Computed values

At the HISS level, a Si dangling bond backed by three C near the nitrided SiO₂/4H-SiC interface on the polar faces (0.7 Å into the 4H-SiC from interface 1, the Si face, (0001), of 4H-SiC against nitrided SiO2, total charge 0, reaction: Si• + H2S → Si-SH + H) (remark: one path at one site in one model; the bonds that change differ from those named; not checked against measurements) shows an energy of the reaction-path starting point relative to the neutral dangling bond and H₂S at infinite separation of 0.89 eV and a relative energy of the transition state (zero: separated neutral dangling bond and H₂S gas molecule) of 1.05 eV.